Q: What does r2SCAN give for CsAg in Fm-3m?
A: The ΔHf is 0.17 eV atom⁻¹.